Simulation summary

Compound	Symmetry	Method	Bulk modulus [GPa]
Zr3Mn3Co3SiGe2	Imm2	DFT (PBEsol)	203